tetragonal Ca2 Cr1 Ni3 P4 [#115] by r2SCAN meta-GGA => quadrupole coupling size (Cr) 4.93 MHz, highest NQR line (Cr) 2.46 MHz
tetragonal Mn1 Ru2 Si1 [#123] by r2SCAN meta-GGA => quadrupole coupling size (Mn) 15.3 MHz, highest NQR line (Mn) 4.59 MHz, field gradient Vzz (Si) 1.75 ×10²¹ V/m², field gradient's asymmetry (Si) 0.00
trigonal Ca1 O6 Ru1 V1 [#163] by r2SCAN meta-GGA => quadrupole coupling size (Ru) 16.2 MHz, highest NQR line (Ru) 4.83 MHz, field gradient Vzz (V) 1.07 ×10²¹ V/m², field gradient's asymmetry (V) 0.11, quadrupole coupling size (V) 1.34 MHz, highest NQR line (V) 0.287 MHz
orthorhombic Cs2 Ge1 P2 [#72] by r²SCAN+rVV10 => quadrupole coupling size (Ge) 7.78 MHz, highest NQR line (Ge) 1.28 MHz, field gradient Vzz (P) -8.62 ×10²¹ V/m², field gradient's asymmetry (P) 0.89
orthorhombic Ni1 Zr1 [#51] by r2SCAN meta-GGA => quadrupole coupling size (Ni) 13.8 MHz, highest NQR line (Ni) 7.24 MHz
Cu(CO)(HSO4) [P21/c, monoclinic] by r²SCAN+rVV10 => quadrupole coupling size (H) 0.194 MHz, highest NQR line (H) 0.154 MHz, field gradient Vzz (C) -7.30 ×10²¹ V/m², field gradient's asymmetry (C) 0.01, field gradient Vzz (S) 3.77 ×10²¹ V/m², field gradient's asymmetry (S) 0.40
Sr2CoF6 [P21/c] by r²SCAN+U => quadrupole coupling size (Co) 105 MHz, highest NQR line (Co) 21.7 MHz
Sr3Ru(CN)3 [P63/m] by r2SCAN meta-GGA => quadrupole coupling size (Ru) 269 MHz, highest NQR line (Ru) 80.6 MHz, field gradient Vzz (C) -5.24 ×10²¹ V/m², field gradient's asymmetry (C) 0.03, field gradient Vzz (N) -3.68 ×10²¹ V/m², field gradient's asymmetry (N) 0.03
monoclinic As1 La4 N2 Te2 [#12] by r²SCAN+rVV10 => quadrupole coupling size (N) 0.640 MHz, highest NQR line (N) 0.588 MHz, field gradient Vzz (Te) 10.5 ×10²¹ V/m², field gradient's asymmetry (Te) 0.13
orthorhombic Al2 Ni1 Si1 [#62] by r2SCAN meta-GGA => quadrupole coupling size (Al) 8.35 MHz, highest NQR line (Al) 2.32 MHz, field gradient Vzz (Si) 1.76 ×10²¹ V/m², field gradient's asymmetry (Si) 0.94
monoclinic As1 F1 S1 [#11] by r²SCAN+rVV10 => quadrupole coupling size (S) 31.1 MHz, highest NQR line (S) 16.0 MHz, field gradient Vzz (F) 16.7 ×10²¹ V/m², field gradient's asymmetry (F) 0.04
tetragonal Al5 Cr1 La1 [#123] by r2SCAN meta-GGA => quadrupole coupling size (Cr) 3.13 MHz, highest NQR line (Cr) 1.57 MHz